Computed values

Compound; System; Method; Remark; IP [eV]
MoWTe4; 2D form; DFT (r2SCAN); -; 4.9
ZrSnS4; 2D form, +2.4% uniaxial strain in its plane, at right angles to a shortest lattice vector, other dimensions held; DFT (r2SCAN); -; 6.9
InSe; 2D form, +2.4% biaxial strain in its plane; hybrid DFT (HSE06); -; 6.3
VOCl; 2D form, +1% biaxial strain in its plane; DFT (r2SCAN); -; 5.8
TiSSe; 2D form; DFT-PBE; doubtful; 6.2
Sc2Te3; 2D form, +2% uniaxial strain along a shortest lattice vector, other dimensions held; DFT-PBE; -; 5.4
BiSbSeTe2; sheet; DFT-PBEsol; doubtful; 5.1
GaS; 2D form, +1% uniaxial strain in its plane, at right angles to a shortest lattice vector; DFT-PBE; -; 6.3
Ge4P2BrCl; 2D form, +3% uniaxial strain in its plane, at right angles to a shortest lattice vector; DFT (r2SCAN); doubtful; 5.6
Mg2Br3F; 2D form; PBE0@PBE; doubtful; 7.5
Sb4S3Te3; 2D form; DFT-PBE; doubtful; 5.9
Sb2SeTe2; 2D form; PBE0@PBE; -; 5.3
GeWTe3; 2D form, on the lattice of GeCrTe3; DFT-PBE; -; 4.3
InS; 2D form, -0.8% uniaxial strain in its plane, at right angles to a shortest lattice vector; hybrid DFT (HSE06); -; 6.9
W3S5Se; 2D form, +2.25% uniaxial strain along a shortest lattice vector, other dimensions held; DFT (r2SCAN); doubtful; 5.6
SnO; sheet; DFT-PBEsol; -; 5.5